{"compound": "MnZn6Al", "space_group": "No. 123", "method": "r2SCAN meta-GGA", "absolute value of eQV_zz/h at the aluminum nucleus [MHz]": 1.83, "highest pure quadrupole resonance frequency of aluminum [MHz]": 0.515}
{"compound": "FeTeS", "space_group": "No. 31", "method": "r2SCAN meta-GGA", "absolute value of eQV_zz/h at the sulfur nucleus [MHz]": 17.7, "highest pure quadrupole resonance frequency of sulfur [MHz]": 9.09}